DFT results

| formula | symmetry | system | functional | Abbe number |
|---|---|---|---|---|
| NaBe2(BO3)F2 | Cc | gap: HSE06, wavelength: 589, thickness: 500 | an independent-particle absorption spectrum (r2SCAN+rVV10, shifted to HSE06's gap) | 90.8 |